Computed values

Crystal & Space group & Case & Method & Remark & Isotropic ¹⁷⁷Hf hyperfine coupling a [MHz] & Axial ¹⁷⁷Hf hyperfine coupling b (A∥ = a + 2b) [MHz] \\
\hline
monoclinic HfO2 & P21/c & S on O's site next to a vacancy of O, charge +1, spin 1/2, on the O site with 3 Hf at a mean 2.08 Å and the O site with 3 Hf at a mean 2.08 Å, about C1 symmetry, nucleus: Hf with 7 O at 2.04 to 2.24 Å, 3.47 Å from the atom with the most spin & PBEsol on HSE06 geometries & hardly checked against measurements for such a metal; the orbital term is left out, and may be large; the isotropic part lacks core polarization & 15.5 & 0.50 \\